Sm3Cu3Sb4 (I-43d), 121Sb Mössbauer spectrum by DFT-r2SCAN → chemical isomer shift of antimony with respect to InSb 1.14 mm/s, Sb Mössbauer quadrupole coupling constant e²qQ 7.59 mm/s, Vzz at the Sb nucleus -17.3 ×10²¹ V/m², Sb quadrupolar asymmetry parameter ηQ 0.00
Sn3Zr10Sb3 (P-62m), 121Sb nuclear gamma resonance (NGR) spectrum by DFT-r2SCAN → chemical isomer shift of antimony with respect to InSb 2.12 mm/s, Sb Mössbauer quadrupole coupling constant e²qQ 4.20 mm/s, Vzz at the Sb nucleus -9.57 ×10²¹ V/m², Sb quadrupolar asymmetry parameter ηQ 0.88
NbSiSb (P4/nmm), 121Sb nuclear gamma resonance (NGR) spectrum by DFT-r2SCAN → chemical isomer shift of antimony with respect to InSb 0.67 mm/s, Sb Mössbauer quadrupole coupling constant e²qQ -3.91 mm/s, Vzz at the Sb nucleus 8.92 ×10²¹ V/m², Sb quadrupolar asymmetry parameter ηQ 0.00
PuTl2SbSe4 (P2/m), 121Sb nuclear gamma resonance (NGR) spectrum by r2SCAN+rVV10 → chemical isomer shift of antimony with respect to InSb -7.81 mm/s, Sb Mössbauer quadrupole coupling constant e²qQ 1.55 mm/s, Vzz at the Sb nucleus -3.53 ×10²¹ V/m², Sb quadrupolar asymmetry parameter ηQ 0.94
Ge3Sb2O9 (P63/m), 121Sb nuclear gamma resonance (NGR) spectrum by r2SCAN+rVV10 → chemical isomer shift of antimony with respect to InSb -5.07 mm/s, Sb Mössbauer quadrupole coupling constant e²qQ 17.64 mm/s, Vzz at the Sb nucleus -40.2 ×10²¹ V/m², Sb quadrupolar asymmetry parameter ηQ 0.00
BiAu2SrSb (P21/m), 121Sb nuclear gamma resonance (NGR) spectrum by r2SCAN+rVV10 → chemical isomer shift of antimony with respect to InSb 0.64 mm/s, Sb Mössbauer quadrupole coupling constant e²qQ 2.82 mm/s, Vzz at the Sb nucleus -6.43 ×10²¹ V/m², Sb quadrupolar asymmetry parameter ηQ 0.59
Pd2InSb (P21/c), 121Sb Mössbauer spectrum by DFT-r2SCAN → chemical isomer shift of antimony with respect to InSb -0.17 mm/s, Sb Mössbauer quadrupole coupling constant e²qQ 4.10 mm/s, Vzz at the Sb nucleus -9.36 ×10²¹ V/m², Sb quadrupolar asymmetry parameter ηQ 0.36
SrCaLaSbO6 (Pc), 121Sb Mössbauer spectrum by DFT-r2SCAN → chemical isomer shift of antimony with respect to InSb 8.20 mm/s, Sb Mössbauer quadrupole coupling constant e²qQ 0.77 mm/s, Vzz at the Sb nucleus -1.77 ×10²¹ V/m², Sb quadrupolar asymmetry parameter ηQ 0.65
CuSr6Sb2 (P-62m), 121Sb nuclear gamma resonance (NGR) spectrum by r2SCAN+rVV10 → chemical isomer shift of antimony with respect to InSb 1.31 mm/s, Sb Mössbauer quadrupole coupling constant e²qQ -0.07 mm/s, Vzz at the Sb nucleus 0.159 ×10²¹ V/m², Sb quadrupolar asymmetry parameter ηQ 0.00
SbAs (R3m), 121Sb Mössbauer spectrum by r2SCAN+rVV10 → chemical isomer shift of antimony with respect to InSb -3.36 mm/s, Sb Mössbauer quadrupole coupling constant e²qQ 4.11 mm/s, Vzz at the Sb nucleus -9.37 ×10²¹ V/m², Sb quadrupolar asymmetry parameter ηQ 0.00
SnLiRbSb2 (I-4m2), 121Sb nuclear gamma resonance (NGR) spectrum by r2SCAN+rVV10 → chemical isomer shift of antimony with respect to InSb -0.72 mm/s, Sb Mössbauer quadrupole coupling constant e²qQ 18.91 mm/s, Vzz at the Sb nucleus -43.1 ×10²¹ V/m², Sb quadrupolar asymmetry parameter ηQ 0.39
Rb3SbSe3 (P213), 121Sb nuclear gamma resonance (NGR) spectrum by r2SCAN+rVV10 → chemical isomer shift of antimony with respect to InSb -2.64 mm/s, Sb Mössbauer quadrupole coupling constant e²qQ 10.36 mm/s, Vzz at the Sb nucleus -23.6 ×10²¹ V/m², Sb quadrupolar asymmetry parameter ηQ 0.00